DFT results

At the DFT (r2SCAN) level, Nb2TiTa2C5 (space group R3m) (at 8 GPa) shows a volume of 10.7 Å³/atom.

At the hybrid DFT (HSE06) level, thallous telluride (space group P-3m1) (under biaxial strain of +3% in the (0001) plane) shows a computed smallest direct gap of 1.201 eV, an energy relative to the unstrained cell of 5.825 meV/atom and a mean in-plane stress, positive in tension of 0.767 GPa.